Simulation summary

When tetragonal Ca₄Sb₂Te in I4̄2d, #122 is calculated with DFT-r2SCAN, the energy of formation is -1.4 eV/atom.
We ran DFT-r2SCAN on a (114) slab of tetragonal Co₄Mn₃Ge in I4/mmm, #139 and found that its work function is 4.4 eV.
When a (112̄) slab of monoclinic AuTlBr₄ in C2/c, #15 is calculated with r2SCAN+rVV10 (remark: may be polar), the surface energy is 0.3 J/m2.
When orthorhombic Pt₁₅PdSe₁₆ in Fmmm, #69 is calculated with DFT-r2SCAN, the bulk modulus is 116 GPa.
When triclinic Zn₈Mg₈Si₁₆SbAs₃₁ in P1, #1 is calculated with r2SCANh, the volume is 23 Å³/atom.
We ran DFT-r2SCAN on orthorhombic MgNa₂Si₂O₆ in Fdd2, #43 and found that its shear modulus is 37 GPa and its Young's modulus is 94 GPa.
We ran DFT-r2SCAN on benitoite-type BaSi₄O₉ and found that its energy of formation is -3.1 eV/atom.
When hexagonal Sn₇Rh₁₂Ca₂ in P6̄, #174 is calculated with DFT-r2SCAN, the density is 9.33 g/cm³, the energy above competing phases is 36 meV/atom, the cohesive energy is 4.86 eV/atom and the states at Fermi level is 0.58 per eV per atom.
When cubic La₂Zr₂O₇ (lanthanum zirconate) in Fd3̄m, #227 is calculated with PBEsol, at the ground state's structure, the estimated depth of Ce³⁺'s 5d level below the conduction band is 0.09 eV.
When LiAg3O2 in Ibam is calculated with DFT-r2SCAN, the bulk modulus is 80 GPa.
When KGe3Te4 in Cmmm is calculated with r2SCAN+rVV10, the calculated band gap is 0.0 eV.
When triclinic Nb₁₆Bi₁₅ErO₆₄ in P1, #1 is calculated with DFT-HSE06 (remark: 4f levels left out), the calculated band gap is 3.8 eV.
We ran DFT-r2SCAN on Ag2HgGeTe2S2 in C2 and found that its bulk modulus is 43 GPa.
When a (112̄0) slab of trigonal Al₂Fe₃V in P3̄m1, #164 is calculated with DFT-r2SCAN, the work function is 4.7 eV.
We ran r2SCAN+rVV10 on a (0001) slab of 2H-vanadium ditelluride in P6₃/mmc, #194 and found that its ionization energy is 5.3 eV.
We ran DFT-r2SCAN on tetragonal BeMgO₂ in I4̄2d, #122 and found that its density is 3.00 g/cm³, its energy above competing phases is 150 meV/atom and its cohesive energy is 5.62 eV/atom.
We ran r2SCANh on trigonal Al₉In₉Ag₁₇LiO₃₆ in P3m1, #156 and found that its net moment is 0.0 μB/atom.
We ran r2SCAN+rVV10 on orthorhombic Al₄ZnS₇ in Pmn2₁, #31 and found that its calculated band gap is 3.5 eV.
We ran DD-RSH-CAM with spin-orbit coupling on rhombohedral IrY₃O₆ in R3̄, #148 and found that its calculated excess of the least direct gap over the band gap by DD-RSH-CAM is 0.02 eV.
When rhombohedral Tl₂PdAs in R3m, #160 is calculated with r2SCAN+rVV10 (remark: with spin-orbit coupling), the energy above competing phases is 78 meV/atom.
When rhombohedral Y₂Ba₉Si₆O₂₄ in R3̄, #148 is calculated with r2SCAN+rVV10, the volume is 16 Å³/atom.
We ran DFT-r2SCAN on the (10-11) surface of NbNi15Si24 in P3m1 (no spin) and found that its surface energy is 1.6 J/m2.
We ran DFT-r2SCAN on a neutral Se vacancy in CaSnSe2 in R-3m (Se-rich) and found that its defect formation energy is 3.2 eV.
When monoclinic RhCuS₄ in P2₁/c, #14 is calculated with DFT-r2SCAN, the shear modulus is 56 GPa and the Young's modulus is 144 GPa.